Computed values

crystal  space group  theory  volume [Å³/atom]
InGeO<sub>3</sub>  P-31m, #162  SevenNet-0 (machine-learned potential)  15.3
B<sub>2</sub>AlIn<sub>5</sub>Sb<sub>4</sub>As<sub>4</sub>  Imm2, #44  DFT-r2SCAN  26.5
TaAg<sub>3</sub>  P4/mmm, #123  SCAN  17.3
NiAgCu<sub>2</sub>In<sub>2</sub>  P3m1, #156  DFT-r2SCAN  15.3
MgZn<sub>3</sub>STe<sub>3</sub>  Amm2, #38  PET-MAD-S 1.6 (machine-learned potential)  27.3
Pd<sub>5</sub>Ag<sub>2</sub>Au<sub>2</sub>Sn<sub>3</sub>  Imm2, #44  DFT-r2SCAN  17.3
half-Heusler ZrCoBi  -  MACE-MPA-0 (machine-learned potential)  20.0
BaSr4Ca8  C2/m  DFT-r2SCAN  48.7
TaWMo<sub>4</sub>Al<sub>2</sub>  R-3m, #166  PET-MAD-S 1.6 (machine-learned potential)  15.7
BaPd<sub>2</sub>Ga  R-3m, #166  DFT-r2SCAN  23.6
AgAlSSe  Cc  PET-OMat-S (machine-learned potential)  23.4
Y2Mn3NiSi4  P-4m2  DFT-r2SCAN  15.8